crystal & system & theory & remark & E$_{seg}$^FS (substitutional site in bulk Mo → most stable site on either fracture surface, negative = bound) [eV] \\
\hline
F at the Σ5 (210)[001] symmetric tilt grain boundary in bcc Mo & one solute atom per 0.89 nm² & DFT (r2SCAN) & not checked against measurements & -5.96 \\